Computed values

Formula  Symmetry  Case  Functional  Remark  Result
HfTaNb4N6  Pm  neutral Ta-on-Nb antisite (site 1 of 4), 24-atom cell  PBE  -  electronic DOS in a window of about ±0.4 eV centered on the Fermi energy 0.285 states/eV per atom
hexagonal silver oxide(11-20) slab  -  film thickness 7.7 Å  PBEsol  -  electron work function 5.17 eV
rhombohedral Ti2CO(11-20) slab  R-3m, rhombohedral  film thickness 4.5 Å  PBEsol  -  electronic DOS in a window of about ±0.2 eV centered on the Fermi energy 0.480 states/eV per atom
Mo3B2  P4/mbm  neutral Mo vacancy (6-fold site), 30-atom cell, Mo-rich  PBEsol  doubtful: it includes the strain energy of another functional's geometry  formation energy 3.10 eV
orthorhombic Ta2WCN2  Amm2, orthorhombic  -  PBEsol  -  bulk modulus B 374 GPa
Ga4Al3InP8  Pm  -  MACE-MPA-0 (machine-learned potential)  -  alloy formation enthalpy from the Pm parent compounds GaAlP2 and GaInP2 3.265 meV/atom
cubic diamond (carbon)  -  (110) face, 16.4 Å thick hydrogen-passivated film  PBE  -  electron affinity (EA) 0.99 eV
trigonal Ga2NP(11-20) slab  P3m1, trigonal  film thickness 7.0 Å  SevenNet-l3i5 (machine-learned potential)  -  γ_surf 0.26 J/m^2